First-principles data

Q: What does TASK give for oxygen interstitial near the interface between monoclinic HfO2(001) and amorphous SiO2 (within amorphous SiO2, 5.5 Å off interface 1, attached to 1 O in charge state q = +2, to 2 Si in charge state q = -2) (remark: one site in one model; a metastable level in HSE06; the defect moves or rebonds away from this site; its depth differs with its charge; the same calculation in HSE06 missed its lab check)?
A: The Fermi level above the monoclinic HfO2 VBM at which charge states +1 and 0 have equal formation energy is 0.83 eV.